Compound	Case	Theory	Remark	AIM charge q(N) of that atom [e]
single N-for-O substitution in a low-density model of amorphous InGaZnO4 at 5.53 g/cm³	0 charge state, N coordinated by two Zn (1.85, 1.88 Å) and one In (2.14 Å)	r2SCAN	a learned potential made the glass	-1.11
N-for-O substitution in amorphous In-Ga oxide with 3 In to every 1 Ga	charge 0, with N bonded to Ga at 2.05 Å, In at 2.12 Å, In at 2.15 Å, In at 2.39 Å	r2SCAN	a learned potential made the glass	-1.19